First-principles data

formula	case	functional	remark	result
thermal ALD of TiAl on Al-terminated γ-TiAl(110) from TiCpCl3, then AlI3, then H2	doses: 10 Pa for 2 s then 100 Pa for 10 s then 100 Pa for 10 s, with 5 s purges	a mean-field microkinetic model on rev-vdW-DF2 (worse than guessing on published processes)	this model missed its lab check; the model has no sink for the precursor's carbon, so any that stays limits growth; saturation is unsure, as dense layers rebuild the surface; etching, with solid C favoured; that may be false, as this functional puts deposition too far uphill; the amount may depend on the film's assumed reach	net Al growth per cycle (400 °C) -7.5 atoms/nm²; net Ti growth per cycle (400 °C) -7.5 atoms/nm²
thermal ALD of CoAl on Al/Co-terminated CoAl(110) from Co(iPr-amd)2, then AlH3(N(CH3)3)	doses: 10 Pa for 2 s then 100 Pa for 10 s, with 5 s purges, iPr-amd: N,N'-diisopropylacetamidinate	a mean-field microkinetic model on optB88-vdW//rev-vdW-DF2 (worse than guessing on published processes)	this model missed its lab check; the precursor already loosens a ligand as it lands; the model has no sink for the precursor's carbon, so any that stays limits growth; the cycles deposit an excess of the co-reactant's metal, with solid AlN favoured; the co-reactant alone keeps depositing its own metal	net Al growth per cycle (100 °C) 1.4e+06 atoms/nm²; net Co growth per cycle (100 °C) 0.0071 atoms/nm²; net Al growth per cycle (200 °C) 200000 atoms/nm²; net Co growth per cycle (200 °C) 0.00 atoms/nm²; net Al growth per cycle (300 °C) 5.8e+06 atoms/nm²; net Co growth per cycle (300 °C) 0.029 atoms/nm²
thermal ALD of CuAl2 on Al-terminated θ-CuAl2(001) from [CuCl]3, then Al(CH3)2Cl, then H2	doses: 10 Pa for 2 s then 100 Pa for 10 s then 100 Pa for 10 s, with 5 s purges	a mean-field microkinetic model on r²SCAN+rVV10//rev-vdW-DF2 (worse than guessing on published processes)	this model missed its lab check; growth from the precursor alone may be false; saturation is unsure, as dense layers rebuild the surface; unlimited, CVD-like growth from an endless supply of gas, with solid C favoured; the amount may depend on the film's assumed reach; the co-reactant alone keeps depositing its own metal	net Al growth per cycle (400 °C) 100 atoms/nm²; net Cu growth per cycle (400 °C) 52 atoms/nm²
thermal ALD of RuAl on Al-terminated RuAl(100) from Ru(dmbd)(CO)3, then AlH3(N(CH3)3)	doses: 10 Pa for 2 s then 100 Pa for 10 s, with 5 s purges, dmbd: 2,3-dimethylbutadiene	a mean-field microkinetic model on r²SCAN+rVV10//rev-vdW-DF2 (worse than guessing on published processes)	this model missed its lab check; growth from the precursor alone may be false; the model has no sink for the precursor's carbon, so any that stays limits growth; some by-products' volatility is assumed; no growth of RuAl, with solid C favoured; that may be false, as this functional puts deposition too far uphill	net Al growth per cycle (100 °C) 0.00 atoms/nm²; net Ru growth per cycle (100 °C) 0.00 atoms/nm²
thermally activated atomic layer deposition of Al3Ti on the Al termination of Al3Ti(110) by successive exposures to Ti[CH3CH(CH3)O]4, Al(CH3)2Cl and then H2	doses: 10 Pa for 2 s then 100 Pa for 10 s then 100 Pa for 10 s, with 5 s purges	a mean-field microkinetic model on r²SCAN+rVV10//rev-vdW-DF2 (worse than guessing on published processes)	this model missed its lab check; the model has no sink for the precursor's carbon, so any that stays limits growth; saturation is unsure, as dense layers rebuild the surface; no growth of Al3Ti, with solid TiC favoured; that may be false, as this functional puts deposition too far uphill; not yet steady	net Al growth per cycle (100 °C) -0.0067 atoms/nm²; net Ti growth per cycle (100 °C) 0.0058 atoms/nm²
thermal ALD of Al3Sc on Al/Sc-terminated Al3Sc(111) from Sc(N(CH3)2)3, then Al(CH3)2Cl, then H2	doses: 10 Pa for 2 s then 100 Pa for 10 s then 100 Pa for 10 s, with 5 s purges	a mean-field microkinetic model on r²SCAN+rVV10//rev-vdW-DF2 (worse than guessing on published processes)	this model missed its lab check; growth from the precursor alone may be false; the model has no sink for the precursor's carbon, so any that stays limits growth; saturation is unsure, as dense layers rebuild the surface; the cycles deposit an excess of the co-reactant's metal, with solid C favoured; the co-reactant alone keeps depositing its own metal	net Al growth per cycle (300 °C) 1.8 atoms/nm²; net Sc growth per cycle (300 °C) 0.00 atoms/nm²
thermal ALD of RhAl on Al/Rh-terminated RhAl(110) from [RhCl(CO)2]2, then Al(N(CH3)2)3, then H2	doses: 10 Pa for 2 s then 100 Pa for 10 s then 100 Pa for 10 s, with 5 s purges	a mean-field microkinetic model on rev-vdW-DF2 (worse than guessing on published processes)	this model missed its lab check; growth from the precursor alone may be false; the model has no sink for the precursor's carbon, so any that stays limits growth; self-limited growth, off the film's composition, with solid Al2O3 favoured; may be a numerical spike	net Al growth per cycle (100 °C) 0.62 atoms/nm²; net Rh growth per cycle (100 °C) 1.9 atoms/nm²
TaBr5/Al(CH3)3 thermal ALD of Al3Ta (TaBr5 dosed first) on Al-terminated Al3Ta(110)	doses: 10 Pa for 2 s then 100 Pa for 10 s, with 5 s purges	a mean-field microkinetic model on r²SCAN+rVV10//rev-vdW-DF2 (worse than guessing on published processes)	this model missed its lab check; saturation is unsure, as dense layers rebuild the surface; no growth of Al3Ta; that may be false, as this functional puts deposition too far uphill; not yet steady	net Al growth per cycle (100 °C) -0.029 atoms/nm²; net Ta growth per cycle (100 °C) 0.016 atoms/nm²
thermal ALD of NiAl on Al/Ni-terminated NiAl(110) from Ni(EtCp)2, then Al(CH3)3, then H2	doses: 10 Pa for 2 s then 100 Pa for 10 s then 100 Pa for 10 s, with 5 s purges	a mean-field microkinetic model on rev-vdW-DF2 (worse than guessing on published processes)	this model missed its lab check; growth from the precursor alone may be false; the model has no sink for the precursor's carbon, so any that stays limits growth; unlimited, CVD-like growth from an endless supply of gas, off the film's composition, with solid C favoured	net Al growth per cycle (300 °C) 2.9 atoms/nm²; net Ni growth per cycle (300 °C) 0.46 atoms/nm²
thermal ALD of IrAl on Al/Ir-terminated IrAl(110) from Ir(Me-amd)(CO)2, then AlH3(N(CH3)3)	doses: 10 Pa for 2 s then 100 Pa for 10 s, with 5 s purges, Me-amd: N,N'-dimethylacetamidinate	a mean-field microkinetic model on RPBE//rev-vdW-DF2 (worse than guessing on published processes)	this model missed its lab check; growth from the precursor alone may be false; the precursor already loosens a ligand as it lands; the model has no sink for the precursor's carbon, so any that stays limits growth; the cycles deposit an excess of the co-reactant's metal, with solid AlN favoured; the co-reactant alone keeps depositing its own metal	net Al growth per cycle (100 °C) 2.5 atoms/nm²; net Ir growth per cycle (100 °C) 0.045 atoms/nm²